Calculated properties

Formula, System, Theory, Remark, Result
"amorphous Si2N2O with 1.7 NH2, 3.4 OH and 3.4 NH per nm²", "methoxo(methyl)bis(methylcyclopentadienyl)hafnium adsorbed, 1.18 nm² cell", optB88-vdW//r²SCAN+rVV10, not checked against measurements; one patch of a glass that a learned potential made; the slab has a lower form, molecular adsorption energy (negative if bound) -1.38 eV
hydroxylated monoclinic HfO2(-111) surface with 2.3 terminal and 2.3 bridging OH groups per nm², "HfCl4 adsorbed on a full inhibitor layer of (dimethylamino)trimethylsilane (bound by SiMe3(NMe2) + H* → SiC3H9* + C2H7N; 3.1 per nm²), supercell area of 1.31 nm²", transition-state theory on HSE06-D3(BJ)//r²SCAN+rVV10, not checked against measurements; with estimated vibrations, base-10 logarithm of the rate constant for desorption of the intact molecule in s⁻¹ at 150 °C 12.4